{"formula": "Rb2PbSnF6", "sg": "P4/mmm", "xc": "mBJ", "computed energy band gap [eV]": 3.11}
{"formula": "RuNiBi2", "sg": "P-3m1", "xc": "vdW-DF2", "computed energy band gap [eV]": 0.00}
{"formula": "γ′-Fe4C", "case": "+0.8% uniaxial strain along [110]", "xc": "AM05", "net magnetization [μ_B/atom]": 1.61}
{"formula": "nickel(II) oxide", "case": "2D slab", "xc": "PBE", "computed energy band gap [eV]": 0.00}
{"formula": "KLaV2O6", "sg": "P4/mmm", "xc": "r2SCAN", "remark": "doubtful", "spin polarisation of the electronic states near the Fermi level [%]": 99.89}
{"formula": "LaYTe6", "sg": "Amm2", "case": "+2.4% biaxial strain in the (001) plane, other dimensions held", "xc": "PBE+D3(BJ)", "average nearest-neighbor distance [Å]": 3.173, "shortest La–neighbor distance in the first coordination shell [Å]": 3.273, "maximum distance from La to its first-shell neighbors [Å]": 3.390}
{"formula": "Rb2PtS2", "sg": "Immm", "case": "-2.4% uniaxial strain along [100]", "xc": "PBE", "lowest zone-center optical phonon frequency (negative if imaginary) [cm^-1]": 53.78, "average high-frequency dielectric constant": 5.232, "long-wavelength index of refraction (isotropic average)": 2.287}
{"formula": "CdGeNBi", "sg": "P3m1", "case": "at 2 GPa", "xc": "PET-OMAD-S (machine-learned potential)", "mean atomic volume [Å³/atom]": 22.1}
{"formula": "Ta2W3Nb", "sg": "Cmm2", "xc": "optB88-vdW", "mean atomic volume [Å³/atom]": 17.0}
{"formula": "PdTa2S5Se", "case": "2D slab", "xc": "PW91", "remark": "doubtful", "electron work function [eV]": 5.54}
{"formula": "Al2SeS", "case": "2D slab", "xc": "PBEsol", "remark": "without LO-TO splitting", "highest optical phonon frequency at Γ [cm^-1]": 475}
{"formula": "Ba2H3NO6", "sg": "P-62m", "case": "+2.4% biaxial strain in the (0001) plane", "xc": "PBEsol", "static dielectric constant κ": 11.5}